Simulation summary

Calculations on C substituting for O, with F added, near the a-HfO₂/a-In₂O₃ interface (6.4 Å into the a-In₂O₃ from interface 1) with TASK (remark: one site in one model; one charge is only metastable; includes a wider rearrangement of the stack; an unsure charge correction; its depth differs with its charge; the same calculation in HSE06 missed its lab check) yield a (+5/+3) charge transition level above the VBM of amorphous In₂O₃ of 3.53 eV.